{"compound": "reduced-density amorphous InGaZnO₄ (ρ = 5.24 g cm⁻³)", "system": "O atom (neighbours Ga at 1.85 Å (which has 4 O), Zn at 1.94 Å (4 O), In at 2.15 Å (4 O); 2.47 Å from the defect) at an O vacancy (charge +2; the missing O was bonded to 1 In, 1 Ga and 1 Zn; nearest metals In at 2.3 Å, Zn at 2.4 Å, Ga at 2.8 Å, In at 3.1 Å and Ga at 3.4 Å)", "method": "HSE06 ΔSCF on r²SCAN geometries", "remark": "not checked against measurements; a learned potential made the glass; without the cell's charged background, about 0.2 eV higher per unit of positive charge", "O 1s core-level binding energy shift relative to the O average in the defect-free film [eV]": 0.96}